transition-state theory on ωB97M-V//r²SCAN+rVV10 run on amorphous SiO2 with 4.1 OH/nm², HfCl4 adsorbed, supercell area 1.45 nm², p_gas = 10 Pa (remark: not checked against measurements; one patch of a glass that a learned potential made; the slab has a lower form) finished: log₁₀ of the equilibrium fractional surface coverage of the undissociated molecule at 250 °C, reactions excluded = -0.6